Crystal & System & Method & Remark & E_des of the gaseous product [eV] \\
\hline
a-SiO2 surface at a coverage of 4.1 Si-CH3 nm⁻² & etch step (*O)2Si(CH3)2 + HF(g) + H2O(g) → (*O)SiF(CH3)2 + *OH + H2O(g) (HF breaking the Si-O back bond, with H2O as the proton's relay), at the silicon atom that originally has 1.64 and 1.65 Å Si-O bonds and 1.84 and 1.85 Å Si-C bonds, losing the 1.65 Å bond, 1.45 nm² per cell & RPBE//r2SCAN+rVV10 & not checked against measurements; a better way to the gas may need less; may include the release of crowding strain; one patch of a glass that a learned potential made; one site of one small amorphous model & -0.16 \\